With r²SCAN+rVV10, we obtain for W_4 on TiN(111) whose next N layer is fully replaced by NH (lowest flat-lying form) (remark: an idealized termination) a min. d(W–W), intracluster of 2.33 angstrom, a d_min to surface N of 2.00 angstrom, a Q_Bader of the cluster of 1.56 e, a net Hirshfeld spin moment of the cluster of 0.7 μB and an E_adh, frozen free-cluster reference (positive = bound) of 4.17 eV.
With r²SCAN+rVV10, we obtain for a 2-atom W cluster on Si(110), with one H on each top Si atom (lowest form found, including any reaction with the surface) (remark: it reacts with the surface, and a lower structure may well be missing) a min. d(W–W), intracluster of 2.54 angstrom, a d_min to surface H of 1.70 angstrom, a Q_Bader of the cluster of 1.01 e, a net Hirshfeld spin moment of the cluster of 0.0 μB and an E_adh, frozen free-cluster reference (positive = bound) of 7.43 eV.
With r²SCAN+rVV10, we obtain for a 6-atom W cluster on bare CoSi2(111), ending in a Si-Co-Si trilayer (lowest heaped or upright form) a min. d(W–W), intracluster of 2.46 angstrom, a d_min to surface Si of 2.47 angstrom, a Q_Bader of the cluster of 1.64 e, a net Hirshfeld spin moment of the cluster of 0.0 μB and an E_adh, frozen free-cluster reference (positive = bound) of 20.44 eV.
With r²SCAN+rVV10, we obtain for an adsorbed tungsten cluster of 3 atoms on single-layer WSe₂ (lowest heaped or upright form) a min. d(W–W), intracluster of 2.20 angstrom, a d_min to surface Se of 2.49 angstrom, a Q_Bader of the cluster of 0.71 e, a net Hirshfeld spin moment of the cluster of 1.2 μB and an E_adh, frozen free-cluster reference (positive = bound) of 2.65 eV.
With r²SCAN+rVV10, we obtain for a 3-atom W cluster on bare MgO(100) (lowest flat-lying form) (remark: a lower structure may have been missed; the flat form isn't level) a min. d(W–W), intracluster of 2.30 angstrom, a d_min to surface O of 2.12 angstrom, a Q_Bader of the cluster of -0.21 e, a net Hirshfeld spin moment of the cluster of 1.6 μB and an E_adh, frozen free-cluster reference (positive = bound) of 3.32 eV.
With r²SCAN+rVV10, we obtain for W_4 on clean AlN(101̄0) (lowest heaped or upright form) a min. d(W–W), intracluster of 2.19 angstrom, a d_min to surface N of 2.06 angstrom, a Q_Bader of the cluster of -0.05 e, a net Hirshfeld spin moment of the cluster of 0.0 μB and an E_adh, frozen free-cluster reference (positive = bound) of 7.83 eV.
Calculations on W ad-cluster of 4 atoms on Pt(111) (lowest heaped or upright form) with r²SCAN+rVV10 (remark: the program warned about an electronic state) yield a min. d(W–W), intracluster of 2.49 angstrom, a d_min to surface Pt of 2.56 angstrom, a Q_Bader of the cluster of 2.16 e, a net Hirshfeld spin moment of the cluster of 0.0 μB and an E_adh, frozen free-cluster reference (positive = bound) of 13.64 eV.
With r²SCAN+rVV10, we obtain for the α-Al₂O₃(0001)-supported W_6 cluster (bare support) (lowest flat-lying form) (remark: the flat form isn't level) a min. d(W–W), intracluster of 2.33 angstrom, a d_min to surface O of 2.09 angstrom, a Q_Bader of the cluster of 0.42 e, a net Hirshfeld spin moment of the cluster of 3.2 μB and an E_adh, frozen free-cluster reference (positive = bound) of 10.80 eV.
Calculations on W_6 on clean TiC(100) (lowest heaped or upright form) with r²SCAN+rVV10 yield a min. d(W–W), intracluster of 2.49 angstrom, a d_min to surface C of 1.93 angstrom, a Q_Bader of the cluster of 1.19 e, a net Hirshfeld spin moment of the cluster of 1.1 μB and an E_adh, frozen free-cluster reference (positive = bound) of 16.29 eV.
Calculations on a 4-atom W cluster on Ti(0001) (lowest heaped or upright form) with PBEsol (remark: the program warned about an electronic state; the slab's magnetism may be an artefact) yield a min. d(W–W), intracluster of 2.38 angstrom, a d_min to surface Ti of 2.49 angstrom, a net Hirshfeld spin moment of the cluster of 0.0 μB and an E_adh, frozen free-cluster reference (positive = bound) of 13.84 eV.
With r²SCAN+rVV10, we obtain for tungsten cluster containing 2 atoms on alpha-cristobalite SiO₂(101), single silanol density 4.9 per nm² (lowest flat-lying form) (remark: may include a change of the surface itself) a min. d(W–W), intracluster of 2.10 angstrom, a d_min to surface O of 2.33 angstrom, a Q_Bader of the cluster of 0.15 e, a net Hirshfeld spin moment of the cluster of 0.1 μB and an E_adh, frozen free-cluster reference (positive = bound) of 1.06 eV.
Calculations on a 6-atom W cluster on W(110) (lowest heaped or upright form) with r²SCAN+rVV10 yield a min. d(W–W), intracluster of 2.41 angstrom, a d_min to surface W of 2.47 angstrom, a Q_Bader of the cluster of -0.29 e, a net Hirshfeld spin moment of the cluster of 0.0 μB and an E_adh, frozen free-cluster reference (positive = bound) of 24.01 eV.
Calculations on W ad-cluster of 4 atoms on Ru(0001) (lowest flat-lying form) with r²SCAN+rVV10 yield a min. d(W–W), intracluster of 2.45 angstrom, a d_min to surface Ru of 2.37 angstrom, a Q_Bader of the cluster of 1.32 e, a net Hirshfeld spin moment of the cluster of 0.0 μB and an E_adh, frozen free-cluster reference (positive = bound) of 17.22 eV.
With r²SCAN+rVV10, we obtain for a 3-atom W cluster on β-Si₃N₄(101̄0) with 4.5 NH₂ and 4.5 NH per nm² (lowest flat-lying form) (remark: the flat form isn't level) a min. d(W–W), intracluster of 2.31 angstrom, a d_min to surface N of 2.25 angstrom, a Q_Bader of the cluster of 0.16 e, a net Hirshfeld spin moment of the cluster of 1.6 μB and an E_adh, frozen free-cluster reference (positive = bound) of 2.94 eV.
Calculations on W_3 on clean InP(110) (lowest form found, including any reaction with the surface) with r²SCAN+rVV10 (remark: may include a change of the surface itself; an atom lies within the surface; it reacts with the surface, and a lower structure may well be missing) yield a min. d(W–W), intracluster of 3.01 angstrom, a d_min to surface P of 2.29 angstrom, a Q_Bader of the cluster of 1.91 e, a net Hirshfeld spin moment of the cluster of 0.0 μB and an E_adh, frozen free-cluster reference (positive = bound) of 14.92 eV.
Calculations on W_6/c-TaN(100) (clean surface, distorted cubic substrate) (lowest flat-lying form) with PBEsol (remark: a soft, vacancy-free slab, unlike the real crystal) yield a min. d(W–W), intracluster of 2.48 angstrom, a d_min to surface N of 2.00 angstrom, a Q_Bader of the cluster of 0.54 e, a net Hirshfeld spin moment of the cluster of 0.0 μB and an E_adh, frozen free-cluster reference (positive = bound) of 20.93 eV.
With r²SCAN+rVV10, we obtain for a 4-atom W cluster on monolayer MoTe2 (lowest flat-lying form) a min. d(W–W), intracluster of 2.32 angstrom, a d_min to surface Te of 2.66 angstrom, a Q_Bader of the cluster of 0.61 e, a net Hirshfeld spin moment of the cluster of 0.8 μB and an E_adh, frozen free-cluster reference (positive = bound) of 3.53 eV.
With r²SCAN+rVV10, we obtain for a 2-atom W cluster on 4H-SiC(0001), with one H on each top Si atom (lowest form found, including any reaction with the surface) (remark: it reacts with the surface, and a lower structure may well be missing) a min. d(W–W), intracluster of 2.47 angstrom, a d_min to surface H of 1.70 angstrom, a Q_Bader of the cluster of 1.64 e, a net Hirshfeld spin moment of the cluster of 0.0 μB and an E_adh, frozen free-cluster reference (positive = bound) of 5.62 eV.
With r²SCAN+rVV10, we obtain for a 5-atom W cluster on Mo(110) (lowest flat-lying form) a min. d(W–W), intracluster of 2.49 angstrom, a d_min to surface Mo of 2.42 angstrom, a Q_Bader of the cluster of -0.69 e, a net Hirshfeld spin moment of the cluster of 0.0 μB and an E_adh, frozen free-cluster reference (positive = bound) of 21.52 eV.
With r²SCAN+rVV10, we obtain for a 2-atom W cluster on the bare, p(2×2)-reconstructed Ge(100) surface with buckled dimers (lowest form found, including any reaction with the surface) (remark: may include a change of the surface itself; an atom lies within the surface; it reacts with the surface, and a lower structure may well be missing) a min. d(W–W), intracluster of 2.75 angstrom, a d_min to surface Ge of 2.49 angstrom, a Q_Bader of the cluster of 0.84 e, a net Hirshfeld spin moment of the cluster of 1.3 μB and an E_adh, frozen free-cluster reference (positive = bound) of 9.25 eV.
Calculations on a 2-atom W cluster on bare TaC(100) (lowest flat-lying form) with r²SCAN+rVV10 yield a min. d(W–W), intracluster of 2.32 angstrom, a d_min to surface C of 1.97 angstrom, a Q_Bader of the cluster of 0.17 e, a net Hirshfeld spin moment of the cluster of 0.0 μB and an E_adh, frozen free-cluster reference (positive = bound) of 7.51 eV.
Calculations on W cluster with 5 atoms on a free-standing MoS₂ single layer containing V_S at one in 16 top S sites (lowest flat-lying form) with r²SCAN+rVV10 (remark: the flat form isn't level) yield a min. d(W–W), intracluster of 2.27 angstrom, a d_min to surface S of 2.27 angstrom, a Q_Bader of the cluster of 1.78 e, a net Hirshfeld spin moment of the cluster of 0.2 μB and an E_adh, frozen free-cluster reference (positive = bound) of 8.87 eV.
With PBEsol, we obtain for W ad-cluster of 3 atoms on Rh(111) (lowest flat-lying form) a min. d(W–W), intracluster of 2.49 angstrom, a d_min to surface Rh of 2.47 angstrom, a Q_Bader of the cluster of 1.37 e, a net Hirshfeld spin moment of the cluster of 0.0 μB and an E_adh, frozen free-cluster reference (positive = bound) of 12.89 eV.
Calculations on an adsorbed tungsten cluster of 4 atoms on single-layer MoSe₂ (lowest flat-lying form) with r²SCAN+rVV10 yield a min. d(W–W), intracluster of 2.32 angstrom, a d_min to surface Se of 2.51 angstrom, a Q_Bader of the cluster of 0.88 e, a net Hirshfeld spin moment of the cluster of 1.3 μB and an E_adh, frozen free-cluster reference (positive = bound) of 3.38 eV.